Simulation summary

At the PBE+U level, NiLiGe2O6 (C222) shows a formation energy per atom of -1.79 eV per atom.
According to PBE, CdPbTe2 (R-3m) has a lowest q = 0 optical phonon frequency ν_opt (minus sign if imaginary) of 34.77 1/cm.